Crystal & Space group & Case & Method & Remark & Result \\
\hline
GaKGeO4 & I-4 & - & PBEsol+D3 & - & computed band gap 3.42 eV \\
MnSi & Pm-3m & - & optB88-vdW & - & DOS near E_F (about ±0.2 eV) 1.068 states/eV per atom; mean Fermi speed 3.676 10⁵ m/s; elastic tensor component C11 327.6 GPa; elastic tensor component C12 165.6 GPa \\
LiY2RuO6 & C2/m & at 10 GPa & r2SCAN & - & largest atomic spin magnetic moment 2.028 μB \\
Cu3Pt4Co & I4/mmm & - & BLYP & doubtful: it includes the strain energy of another functional's geometry & heat of formation -0.02 eV atom⁻¹ \\